First-principles data

We ran LAK on SnAlRe (#129) (remark: doubtful: it includes the strain energy of another functional's geometry) and found that its energy of formation is 0.08 eV/atom.

When B1 MgO (+4.5% shear deformation between [001] and [110]) is calculated with hybrid DFT (HSE06), the computed band gap is 6.32 eV. Measurements on unstrained MgO (magnesia, Fm-3m) find a band gap of 7.8 eV.